Calculations on N on O's site with added F near the interface of amorphous SiO2 on amorphous InGaZnO4 (model 2) (3.5 Å into the amorphous InGaZnO4 from interface 1) with r²SCAN (remark: one site in one model; one charge is only metastable; includes a wider rearrangement of the stack; an unsure charge correction; the same calculation in HSE06 missed its lab check) yield a transition level above valence band of amorphous InGaZnO4 (+5/+4) of -1.38 eV.